Task: estimate the Boltzmann equation in r²SCAN, with Sb's mass set to 209 result for byströmite (MgSb₂O₆) (temperature: 300, grain: 50, mass of: Sb, mass: 209.0).
Answer: mean lattice thermal conductivity in grains of 50 nm at 300 K by the Boltzmann equation in r2SCAN, with one element's mass changed 9.30 W/(m K)

Q: What does Boltzmann equation in r²SCAN+rVV10, with Rb's mass set to 133 give for ZnLiRbS₂ (I4̄m2) (temperature: 300, grain: 50, mass of: Rb, mass: 133.0)?
A: The mean lattice thermal conductivity in grains of 50 nm at 300 K by the Boltzmann equation in r2SCAN, with one element's mass changed is 1.73 W/(m K).

Q: What does Boltzmann equation in r²SCAN, with Ca's mass set to 137.3 give for CaPo (Fm-3m) (temperature: 300, grain: 50, mass of: Ca, mass: 137.3)?
A: The mean lattice thermal conductivity in grains of 50 nm at 300 K by the Boltzmann equation in r2SCAN, with one element's mass changed is 3.64 W/(m K).